{"formula": "chalcostibite CuSbS2", "sg": "Pnma", "case": "gap: G0W0, wavelength: 589, thickness: 30", "xc": "r2SCAN+rVV10", "computed Kane energy of the transition across the least direct gap [eV]": 0.14}
{"formula": "Th4Ge3S", "sg": "R-3m", "xc": "r2SCAN", "mean ε2 of the transitions between bands from 800 to 2500 nm": 14.2, "mean absorption of a small sphere in water from 700 to 1350 nm [μm² per μm³]": 7.5, "mean absorption of a small sphere in water from 400 to 700 nm [μm² per μm³]": 13.7}
{"formula": "Y3GaTe2", "sg": "C2/m", "case": "temperature: 300", "xc": "HSE06", "share of the heat-carrying phonons' scattering that is by four-phonon collisions at 300 K by the Boltzmann equation in HSE06 [%]": 10.3, "free path beyond which half of the heat is carried at 300 K by the Boltzmann equation in HSE06 [nm]": 25.5}
{"formula": "Hf2CuGe4 (hafnium copper germanide)", "sg": "Cmcm", "xc": "r2SCAN, from the optical spectrum", "plasma energy of the free electrons [eV]": 3.71}
{"formula": "(110) spinel zinc gallate surface", "xc": "r2SCAN", "surface energy [J/m2]": 1.65}
{"formula": "SnGe2Si", "sg": "P-4m2", "xc": "r2SCAN", "density [g/cm³]": 4.90, "energy above competing phases [meV/atom]": 71, "cohesive energy [eV/atom]": 3.85}
{"formula": "SiBrCl2", "sg": "C2/m", "xc": "r2SCAN", "computed least direct gap [eV]": 5.16}
{"formula": "CaTiGeO5", "sg": "C2/c", "xc": "HSE06", "computed least direct gap [eV]": 4.53}
{"formula": "YPd2B2C", "sg": "I4/mmm", "case": "(110) surface", "xc": "r2SCAN", "work function [eV]": 3.86}
{"formula": "Ta2V2C3 (tantalum vanadium carbide)", "sg": "C2/m", "case": "(101) surface", "xc": "r2SCAN", "surface energy [J/m2]": 2.32}
{"formula": "cubic antiperovskite Ni3CuN", "xc": "r2SCAN", "bulk modulus [GPa]": 219}
{"formula": "TiVP (titanium vanadium phosphide)", "sg": "Pnma", "case": "(101) surface", "xc": "r2SCAN", "surface energy [J/m2]": 2.42}